PET-OMat-S (machine-learned potential) run on Mo3TaS6Te2 [P-6m2, no. 187], V_{S}^0 (site 2 of 3), pure-element reservoirs, 36-atom supercell (remark: doubtful: it includes the strain energy of another functional's geometry) finished: ΔEf = 3.00 eV
DFT (LDA) run on Co3NiSi8 [Cmmm], neutral Co vacancy (site 1 of 2), 24-atom cell, from the pure elements (remark: doubtful: it includes the strain energy of another functional's geometry) finished: ΔEf = 2.96 eV
DFT-PBE run on Mg5S4Te [R-3m], neutral Mg vacancy (site 2 of 3), 30-atom cell, from the pure elements (remark: doubtful: it includes the strain energy of another functional's geometry) finished: ΔEf = 2.70 eV
PET-OMat-S (machine-learned potential) run on TaPbS2 [P63/mmc], neutral Pb-on-S antisite, 32-atom cell, from the pure elements finished: ΔEf = 3.51 eV
PET-OMat-S (machine-learned potential) run on CuLi2S2 [Pmm2, no. 25], S_{i}^0, pure-element reservoirs, 30-atom supercell finished: ΔEf = 0.34 eV
LAK run on Ge3N4 [I-43d, no. 220], Li_{i}^0, pure-element reservoirs, 28-atom supercell (remark: doubtful: it includes the strain energy of another functional's geometry) finished: ΔEf = 3.35 eV
rev-vdW-DF2 run on ordered W0.25Mo0.75Te2 [Pmm2, no. 25], H_{i}^0, pure-element reservoirs, 24-atom supercell finished: ΔEf = 0.55 eV
DFT-PBE run on Zr3N4 [I-43d, no. 220], V_{Zr}^0, 28-site supercell, μ_Zr at the Zr-rich limit (remark: doubtful: it includes the strain energy of another functional's geometry) finished: ΔEf = 11.19 eV
PET-OMat-S (machine-learned potential) run on AlGa5N6 [Cm, no. 8], Cu_{i}^0, pure-element reservoirs, 36-atom supercell finished: ΔEf = 4.64 eV
PET-OMat-S (machine-learned potential) run on HfZrTi2N4 [Pmm2], neutral Zr vacancy, 32-atom cell, from the pure elements finished: ΔEf = 3.43 eV
DFT-r2SCAN run on AlGa2In3As6 [P3m1, no. 156], V_{In}^0 (site 3 of 3), pure-element reservoirs, 36-atom supercell (remark: doubtful: it includes the strain energy of another functional's geometry) finished: ΔEf = 3.40 eV
DFT-PBEsol run on ordered GaAs0.6Sb0.4 [Cm, no. 8], V_{Sb}^0 (site 2 of 2), pure-element reservoirs, 30-atom supercell (remark: doubtful) finished: ΔEf = 2.44 eV
MACE-MPA-0 (machine-learned potential) run on MoW3Se5Te3 [P3m1, no. 156], V_{Se}^0 (site 2 of 5), pure-element reservoirs, 36-atom supercell (remark: doubtful: it includes the strain energy of another functional's geometry) finished: ΔEf = 2.57 eV
SevenNet-l3i5 (machine-learned potential) run on Ti2HfGeO8 [P2/m, no. 10], Ge_{Ti}^0, pure-element reservoirs, 24-atom supercell finished: ΔEf = 4.45 eV
r2SCAN+D3(BJ) run on BiSb5Te9 [P1, no. 1], Bi_{Sb}^0 (site 4 of 5), pure-element reservoirs, 30-atom supercell finished: ΔEf = -0.34 eV
RPBE run on HfZr2SiO8 [I-4], neutral Si-on-Zr antisite (8-fold site), 24-atom cell, from the pure elements (remark: doubtful: it includes the strain energy of another functional's geometry) finished: ΔEf = 6.49 eV
DFT-PBEsol run on Al5Ni2 [P63/mmc, no. 194], N_{i}^0, 28-site supercell, μ_Ni at the Ni-rich limit finished: ΔEf = -0.54 eV
PET-MAD-S 1.6 (machine-learned potential) run on δ′-NbN [P63/mmc], neutral Nb vacancy, 36-atom cell, Nb-rich finished: ΔEf = 1.81 eV
PET-OMat-S (machine-learned potential) run on CoSi2 [I4/mmm, no. 139], V_{Si}^0, -1.2% biaxial (001) strain, 24-atom supercell, Si-rich conditions finished: ΔEf = 2.06 eV
DFT-PBEsol run on AlGaIn2O6 [Cm, no. 8], Al_{In}^0 (4-fold site), pure-element reservoirs, 30-atom supercell (remark: doubtful: it includes the strain energy of another functional's geometry) finished: ΔEf = -3.91 eV
PET-OMat-S (machine-learned potential) run on BiTlS2 [R-3m, no. 166], S_{i}^0, in-plane strain: +1.5% biaxial, plane: (0001), cell size: 28 atoms, μi = μi(pure element) finished: ΔEf = 0.99 eV
MACE-MPA-0+D3(BJ) (machine-learned potential) run on WSTe [P-6m2, no. 187], V_{S}^0, pure-element reservoirs, 24-atom supercell finished: ΔEf = 3.73 eV
PET-MAD-S 1.6 (machine-learned potential) run on Zn2SeTe [P-4m2], neutral Te vacancy, 32-atom cell, from the pure elements finished: ΔEf = 3.25 eV
DFT (LDA) run on Si6CGe5 [Pmm2, no. 25], V_{C}^0, pure-element reservoirs, 48-atom supercell finished: ΔEf = 0.42 eV
PET-OMat-S (machine-learned potential) run on AlIn2P2As [P3m1, no. 156], Al_{As}^0, pure-element reservoirs, 24-atom supercell finished: ΔEf = 1.93 eV
DFT-PBEsol run on TaZrC2 [R-3m, no. 166], Zr_{Ta}^0, pure-element reservoirs, 28-atom supercell finished: ΔEf = -0.33 eV
DFT-PBEsol run on Au5Sn [R32], neutral Au vacancy (next to 10 Au and 2 Sn), 24-atom cell, Sn-rich (remark: doubtful) finished: ΔEf = 0.45 eV
PET-OMAD-S (machine-learned potential) run on TlSbPBr [R3m, no. 160], Tl_{Sb}^0, pure-element reservoirs, 28-atom supercell finished: ΔEf = 0.35 eV
PET-MAD-S 1.6 (machine-learned potential) run on TaWS4 [P-6m2], neutral S vacancy (next to 3 Ta), 24-atom cell, from the pure elements (remark: doubtful: it includes the strain energy of another functional's geometry) finished: ΔEf = 3.29 eV
DFT-PBEsol run on AlB3P2As2 [R3m, no. 160], Al_{As}^0 (4-fold site), pure-element reservoirs, 32-atom supercell (remark: doubtful: it includes the strain energy of another functional's geometry) finished: ΔEf = 1.74 eV
DFT-r2SCAN run on cubic La2O3, V_{La}^0 (site 2 of 2), 40-site supercell, μ_La at the La-rich limit finished: ΔEf = 14.01 eV
DFT-PBEsol run on ordered Ge0.5Si2.5N4 [Pm, no. 6], Ge_{Si}^0 (site 2 of 5), pure-element reservoirs, 28-atom supercell finished: ΔEf = 2.61 eV